Calculated properties

Within r2SCAN with HSE06 band edges, a cerium substitutional on gallium in β-gallium sesquiselenide (Cc, no. 9) (Wyckoff 4a (0.03, 0.25, 0.5), at the chemical potential limit that most favors the defect) is found to have an E_form at the VBM (q = +1) of 1.37 eV, an E_form at the VBM (q = 0) of 1.86 eV, an E_form at the VBM (q = -1) of 4.18 eV and an E_form at the VBM (q = -2) of 6.33 eV.
Within r2SCAN with HSE06 band edges, yttrium on the molybdenum site in Y₂MoO₁₂Se₃ (P-1, no. 2) (at the allowed chemical potentials that minimize its formation energy) (remark: further charges may be stable) is found to have a defect formation energy E^f for a mid-gap Fermi level of 5.01 eV.
The (010) surface of CsAgBr2 (Cmcm) (ending in Br over Cs, from the bulk band edges) was studied in hybrid DFT (HSE06), where its ionization potential equals 5.47 eV.
Na migration by the interstitial mechanism in ZnSe (F-43m) (zinc-blende, charge +1) was studied in hybrid DFT (HSE06), where its migration barrier in all three dimensions equals 0.94 eV.